Relaxed structures from a DFT study of these cases:
- a 2-atom Bi cluster on bare WC(0001), ending in W
- a single Bi adatom on bare WC(0001), ending in W
- a 3-atom Bi cluster on bare WC(0001), ending in W
- a 4-atom Bi cluster on bare WC(0001), ending in W

They can include metastable forms and reference structures, such as a clean host or a free molecule. Learned potentials proposed many of the starting structures, and made any amorphous part.

A slab (Bi4C36W48), relaxed in r2SCAN+rVV10 with the first 36 atoms held:
88
Lattice="10.0706 0 0 -5.0353 8.7213 0 0 0 27" pbc="T T F"
W 0 0 2
W 5.035 0 2
W 2.518 1.454 2
W 7.553 1.454 2
W 0 2.907 2
W 5.035 2.907 2
W -2.518 4.361 2
W 2.518 4.361 2
W 0 5.814 2
W 5.035 5.814 2
W -2.518 7.268 2
W 2.518 7.268 2
C 1.678 0 3.416
C 6.714 0 3.416
C -0.839 1.454 3.416
C 4.196 1.454 3.416
C 1.678 2.907 3.416
C 6.714 2.907 3.416
C -0.839 4.361 3.416
C 4.196 4.361 3.416
C -3.357 5.814 3.416
C 1.678 5.814 3.416
C -0.839 7.268 3.416
C 4.196 7.268 3.416
W 0 0 4.833
W 5.035 0 4.833
W 2.518 1.454 4.833
W 7.553 1.454 4.833
W 0 2.907 4.833
W 5.035 2.907 4.833
W -2.518 4.361 4.833
W 2.518 4.361 4.833
W 0 5.814 4.833
W 5.035 5.814 4.833
W -2.518 7.268 4.833
W 2.518 7.268 4.833
C 4.199 1.452 6.25
C 6.713 2.904 6.25
C -0.842 4.362 6.25
C -0.842 7.266 6.25
C 1.679 0.003 6.25
C -0.837 1.455 6.25
C 1.68 2.91 6.259
C 4.195 4.362 6.255
C 1.68 5.814 6.255
C 6.711 5.814 6.258
C 4.195 7.266 6.255
C 1.68 8.719 6.258
W 0 -0.001 7.665
W 7.555 1.449 7.665
W 2.52 1.458 7.665
W 0.002 2.912 7.665
W 5.035 2.908 7.665
W 2.517 4.36 7.675
W 7.548 4.361 7.665
W 0.001 5.814 7.665
W 5.036 5.814 7.675
W -2.523 7.267 7.665
W 2.517 7.269 7.675
W 0.002 8.717 7.665
C 1.66 0.021 9.081
C 6.707 0.012 9.136
C -0.812 1.448 9.081
C 4.224 1.461 9.08
C 1.673 2.897 9.137
C 6.694 2.888 9.081
C 4.203 4.349 9.114
C -0.847 4.388 9.08
C -3.344 5.815 9.136
C 1.665 5.815 9.114
C -0.847 7.241 9.081
C 4.203 7.279 9.115
W 0.025 0.043 10.459
W 2.571 1.419 10.463
W 7.605 1.488 10.462
W -0.056 2.936 10.463
W 5.06 2.866 10.458
W 7.556 4.299 10.462
W 2.536 4.392 10.48
W -0.048 5.815 10.458
W 5.001 5.814 10.48
W 2.535 7.238 10.48
W -2.514 7.33 10.462
W -0.055 8.694 10.462
Bi 6.603 0.193 12.763
Bi 1.566 2.714 12.762
Bi -3.135 5.815 12.763
Bi 3.357 5.815 12.896

A slab (Bi4C36W48), relaxed in r2SCAN+rVV10 with the first 36 atoms held:
88
Lattice="10.0706 0 0 -5.0353 8.7213 0 0 0 27" pbc="T T F"
W 0 0 2
W 5.035 0 2
W 2.518 1.454 2
W 7.553 1.454 2
W 0 2.907 2
W 5.035 2.907 2
W -2.518 4.361 2
W 2.518 4.361 2
W 0 5.814 2
W 5.035 5.814 2
W -2.518 7.268 2
W 2.518 7.268 2
C 1.678 0 3.416
C 6.714 0 3.416
C -0.839 1.454 3.416
C 4.196 1.454 3.416
C 1.678 2.907 3.416
C 6.714 2.907 3.416
C -0.839 4.361 3.416
C 4.196 4.361 3.416
C -3.357 5.814 3.416
C 1.678 5.814 3.416
C -0.839 7.268 3.416
C 4.196 7.268 3.416
W 0 0 4.833
W 5.035 0 4.833
W 2.518 1.454 4.833
W 7.553 1.454 4.833
W 0 2.907 4.833
W 5.035 2.907 4.833
W -2.518 4.361 4.833
W 2.518 4.361 4.833
W 0 5.814 4.833
W 5.035 5.814 4.833
W -2.518 7.268 4.833
W 2.518 7.268 4.833
C 1.674 0 6.247
C 4.198 1.45 6.247
C 9.23 1.451 6.25
C 1.68 2.911 6.247
C 6.715 2.904 6.247
C -0.837 4.364 6.246
C 4.195 4.363 6.25
C 6.71 5.815 6.247
C -0.836 7.268 6.25
C 1.684 5.823 6.266
C 4.186 7.268 6.266
C 1.684 8.712 6.266
W 7.553 1.447 7.673
W 2.518 1.454 7.651
W 0.001 2.909 7.654
W 5.036 2.906 7.654
W -2.518 4.361 7.651
W 2.518 4.368 7.673
W 0.006 5.818 7.673
W 5.029 5.818 7.673
W -2.52 7.268 7.654
W 2.518 7.268 7.726
W 0.006 8.718 7.673
W 5.029 8.718 7.673
C -0.833 1.465 9.073
C 4.198 1.458 9.077
C 1.675 2.907 9.076
C 6.71 2.909 9.077
C -0.838 4.358 9.076
C 4.203 4.351 9.073
C -3.354 5.818 9.077
C -0.852 7.269 9.073
C -3.353 8.719 9.077
C 1.681 5.819 9.188
C 4.191 7.269 9.188
C 1.681 8.718 9.188
W 2.518 1.454 10.424
W 0.005 2.916 10.431
W 5.041 2.899 10.433
W -2.517 4.361 10.424
W -2.527 7.269 10.432
W 0.047 0.085 10.468
W 7.603 1.537 10.468
W 2.567 4.277 10.468
W 5.082 5.731 10.467
W -0.097 5.815 10.468
W -0.096 8.72 10.467
W 2.517 7.267 10.664
Bi 6.253 0.803 12.803
Bi 1.215 5.012 12.805
Bi 5.122 7.27 12.803
Bi 2.517 7.267 14.218

A slab (Bi4C36W48), relaxed in RPBE with the first 36 atoms held:
88
Lattice="10.0706 0 0 -5.0353 8.7213 0 0 0 27" pbc="T T F"
W 0 0 2
W 5.035 0 2
W 2.518 1.454 2
W 7.553 1.454 2
W 0 2.907 2
W 5.035 2.907 2
W -2.518 4.361 2
W 2.518 4.361 2
W 0 5.814 2
W 5.035 5.814 2
W -2.518 7.268 2
W 2.518 7.268 2
C 1.678 0 3.416
C 6.714 0 3.416
C -0.839 1.454 3.416
C 4.196 1.454 3.416
C 1.678 2.907 3.416
C 6.714 2.907 3.416
C -0.839 4.361 3.416
C 4.196 4.361 3.416
C -3.357 5.814 3.416
C 1.678 5.814 3.416
C -0.839 7.268 3.416
C 4.196 7.268 3.416
W 0 0 4.833
W 5.035 0 4.833
W 2.518 1.454 4.833
W 7.553 1.454 4.833
W 0 2.907 4.833
W 5.035 2.907 4.833
W -2.518 4.361 4.833
W 2.518 4.361 4.833
W 0 5.814 4.833
W 5.035 5.814 4.833
W -2.518 7.268 4.833
W 2.518 7.268 4.833
C 1.679 0.004 6.268
C -0.836 1.456 6.268
C 4.199 1.452 6.268
C 1.68 2.909 6.277
C 6.714 2.903 6.268
C -0.843 4.363 6.268
C 4.195 4.363 6.275
C 1.681 5.814 6.274
C 6.711 5.814 6.277
C -0.843 7.266 6.268
C 4.195 7.265 6.275
C 1.679 8.719 6.277
W 0 0 7.7
W 7.555 1.45 7.7
W 2.52 1.458 7.7
W 0.002 2.911 7.7
W 5.035 2.908 7.7
W 2.518 4.361 7.712
W 7.548 4.361 7.7
W 0 5.814 7.699
W 5.036 5.814 7.712
W -2.522 7.268 7.7
W 2.517 7.268 7.712
W 0.002 8.717 7.7
C 1.659 0.018 9.133
C -0.814 1.446 9.133
C 4.222 1.461 9.133
C 6.694 2.889 9.133
C -0.846 4.387 9.133
C -0.845 7.242 9.133
C 6.707 0.012 9.187
C 1.672 2.896 9.187
C 4.203 4.349 9.169
C -3.344 5.814 9.188
C 1.665 5.814 9.169
C 4.202 7.279 9.169
W 0.022 0.038 10.526
W 2.566 1.42 10.529
W 7.601 1.488 10.529
W -0.054 2.932 10.529
W 5.057 2.869 10.527
W 7.558 4.301 10.53
W -0.044 5.814 10.527
W -2.513 7.327 10.529
W -0.054 8.696 10.529
W 2.533 4.388 10.552
W 5.004 5.814 10.552
W 2.533 7.241 10.552
Bi 6.597 0.203 12.884
Bi 1.561 2.704 12.884
Bi -3.123 5.814 12.884
Bi 3.357 5.814 13.024

A slab (Bi4C36W48), relaxed in PBEsol with the first 36 atoms held:
88
Lattice="10.0706 0 0 -5.0353 8.7213 0 0 0 27" pbc="T T F"
W 0 0 2
W 5.035 0 2
W 2.518 1.454 2
W 7.553 1.454 2
W 0 2.907 2
W 5.035 2.907 2
W -2.518 4.361 2
W 2.518 4.361 2
W 0 5.814 2
W 5.035 5.814 2
W -2.518 7.268 2
W 2.518 7.268 2
C 1.678 0 3.416
C 6.714 0 3.416
C -0.839 1.454 3.416
C 4.196 1.454 3.416
C 1.678 2.907 3.416
C 6.714 2.907 3.416
C -0.839 4.361 3.416
C 4.196 4.361 3.416
C -3.357 5.814 3.416
C 1.678 5.814 3.416
C -0.839 7.268 3.416
C 4.196 7.268 3.416
W 0 0 4.833
W 5.035 0 4.833
W 2.518 1.454 4.833
W 7.553 1.454 4.833
W 0 2.907 4.833
W 5.035 2.907 4.833
W -2.518 4.361 4.833
W 2.518 4.361 4.833
W 0 5.814 4.833
W 5.035 5.814 4.833
W -2.518 7.268 4.833
W 2.518 7.268 4.833
C 1.678 0.004 6.245
C -0.836 1.455 6.245
C 4.199 1.452 6.245
C 6.713 2.904 6.245
C -0.842 4.363 6.245
C 4.195 4.363 6.25
C 1.681 5.814 6.25
C -0.842 7.266 6.245
C 4.195 7.266 6.25
C 1.68 2.909 6.253
C 6.711 5.814 6.253
C 1.68 8.719 6.253
W -0.001 -0.001 7.658
W 2.52 1.457 7.657
W 7.555 1.45 7.657
W 0.002 2.911 7.657
W 5.035 2.908 7.658
W 2.517 4.36 7.667
W 7.549 4.361 7.657
W 0.001 5.814 7.658
W 5.036 5.814 7.667
W -2.522 7.268 7.657
W 2.517 7.269 7.667
W 0.002 8.718 7.657
C 1.657 0.019 9.07
C 6.707 0.012 9.123
C -0.813 1.445 9.07
C 4.223 1.463 9.07
C 1.672 2.896 9.123
C 6.693 2.889 9.07
C 4.203 4.349 9.103
C -0.844 4.388 9.07
C -3.343 5.815 9.123
C 1.665 5.814 9.103
C -0.845 7.241 9.07
C 4.203 7.28 9.103
W 0.023 0.039 10.446
W 2.568 1.417 10.443
W 7.604 1.49 10.443
W -0.057 2.933 10.443
W 5.058 2.868 10.445
W 7.559 4.299 10.443
W -0.045 5.814 10.445
W -2.512 7.33 10.443
W -0.057 8.696 10.443
W 2.535 4.39 10.46
W 5.001 5.814 10.46
W 2.535 7.238 10.46
Bi 6.613 0.175 12.735
Bi 1.577 2.731 12.735
Bi -3.155 5.814 12.735
Bi 3.357 5.814 12.873

A slab (Bi4C36W48), relaxed in RPBE with the first 36 atoms held:
88
Lattice="10.0706 0 0 -5.0353 8.7213 0 0 0 27" pbc="T T F"
W 0 0 2
W 5.035 0 2
W 2.518 1.454 2
W 7.553 1.454 2
W 0 2.907 2
W 5.035 2.907 2
W -2.518 4.361 2
W 2.518 4.361 2
W 0 5.814 2
W 5.035 5.814 2
W -2.518 7.268 2
W 2.518 7.268 2
C 1.678 0 3.416
C 6.714 0 3.416
C -0.839 1.454 3.416
C 4.196 1.454 3.416
C 1.678 2.907 3.416
C 6.714 2.907 3.416
C -0.839 4.361 3.416
C 4.196 4.361 3.416
C -3.357 5.814 3.416
C 1.678 5.814 3.416
C -0.839 7.268 3.416
C 4.196 7.268 3.416
W 0 0 4.833
W 5.035 0 4.833
W 2.518 1.454 4.833
W 7.553 1.454 4.833
W 0 2.907 4.833
W 5.035 2.907 4.833
W -2.518 4.361 4.833
W 2.518 4.361 4.833
W 0 5.814 4.833
W 5.035 5.814 4.833
W -2.518 7.268 4.833
W 2.518 7.268 4.833
C 1.674 0 6.265
C 4.198 1.45 6.265
C 9.23 1.451 6.269
C 1.68 2.911 6.265
C 6.715 2.904 6.265
C -0.837 4.364 6.265
C 4.195 4.363 6.269
C 1.683 5.822 6.282
C 6.709 5.815 6.265
C -0.837 7.268 6.269
C 4.187 7.268 6.282
C 1.683 8.713 6.282
W 7.553 1.447 7.707
W 2.518 1.454 7.687
W 0.001 2.909 7.689
W 5.036 2.906 7.689
W -2.518 4.361 7.687
W 2.517 4.368 7.707
W 0.006 5.818 7.707
W 5.029 5.818 7.707
W -2.519 7.268 7.689
W 0.006 8.718 7.707
W 5.029 8.718 7.707
W 2.518 7.268 7.757
C -0.834 1.463 9.128
C 4.197 1.456 9.13
C 1.675 2.907 9.13
C 6.711 2.907 9.13
C -0.838 4.358 9.13
C 4.201 4.351 9.128
C -3.355 5.817 9.13
C -0.85 7.268 9.127
C -3.355 8.719 9.13
C 1.682 5.82 9.236
C 4.189 7.268 9.236
C 1.682 8.715 9.236
W 0.041 0.076 10.536
W 2.518 1.454 10.491
W 7.598 1.527 10.536
W 0.004 2.915 10.498
W 5.04 2.9 10.498
W 2.563 4.287 10.536
W -2.518 4.361 10.491
W 5.076 5.739 10.536
W -0.086 5.817 10.536
W -2.526 7.268 10.498
W -0.086 8.719 10.536
W 2.518 7.268 10.725
Bi 6.242 0.818 12.941
Bi 1.206 4.996 12.941
Bi 5.141 7.268 12.941
Bi 2.517 7.268 14.44

A slab (Bi4C36W48), relaxed in PBEsol with the first 36 atoms held:
88
Lattice="10.0706 0 0 -5.0353 8.7213 0 0 0 27" pbc="T T F"
W 0 0 2
W 5.035 0 2
W 2.518 1.454 2
W 7.553 1.454 2
W 0 2.907 2
W 5.035 2.907 2
W -2.518 4.361 2
W 2.518 4.361 2
W 0 5.814 2
W 5.035 5.814 2
W -2.518 7.268 2
W 2.518 7.268 2
C 1.678 0 3.416
C 6.714 0 3.416
C -0.839 1.454 3.416
C 4.196 1.454 3.416
C 1.678 2.907 3.416
C 6.714 2.907 3.416
C -0.839 4.361 3.416
C 4.196 4.361 3.416
C -3.357 5.814 3.416
C 1.678 5.814 3.416
C -0.839 7.268 3.416
C 4.196 7.268 3.416
W 0 0 4.833
W 5.035 0 4.833
W 2.518 1.454 4.833
W 7.553 1.454 4.833
W 0 2.907 4.833
W 5.035 2.907 4.833
W -2.518 4.361 4.833
W 2.518 4.361 4.833
W 0 5.814 4.833
W 5.035 5.814 4.833
W -2.518 7.268 4.833
W 2.518 7.268 4.833
C 1.675 0 6.241
C 4.198 1.451 6.241
C 9.23 1.452 6.245
C 1.68 2.91 6.241
C 6.715 2.904 6.241
C -0.837 4.364 6.241
C 4.195 4.363 6.245
C 6.71 5.814 6.241
C -0.837 7.268 6.244
C 1.684 5.823 6.26
C 4.186 7.268 6.26
C 1.684 8.713 6.26
W 2.518 1.454 7.644
W 0.001 2.909 7.646
W 5.037 2.905 7.646
W -2.518 4.361 7.644
W -2.52 7.268 7.646
W 7.553 1.447 7.663
W 2.518 4.367 7.663
W 0.005 5.818 7.663
W 5.03 5.817 7.663
W 2.518 7.268 7.716
W 0.005 8.718 7.663
W 5.03 8.718 7.663
C -0.833 1.465 9.062
C 4.197 1.459 9.066
C 1.674 2.905 9.066
C 6.709 2.91 9.066
C 4.203 4.35 9.062
C -0.839 4.356 9.066
C -3.352 5.817 9.066
C -0.852 7.268 9.062
C -3.352 8.719 9.066
C 1.681 5.819 9.173
C 4.191 7.268 9.173
C 1.681 8.718 9.173
W 0.047 0.084 10.446
W 2.518 1.454 10.408
W 7.602 1.536 10.446
W 0.005 2.916 10.416
W 5.041 2.898 10.416
W 2.567 4.278 10.446
W -2.517 4.361 10.408
W 5.082 5.73 10.446
W -0.097 5.816 10.446
W -2.528 7.268 10.416
W -0.096 8.72 10.446
W 2.517 7.268 10.637
Bi 6.253 0.801 12.777
Bi 1.217 5.014 12.778
Bi 5.119 7.269 12.777
Bi 2.517 7.267 14.184
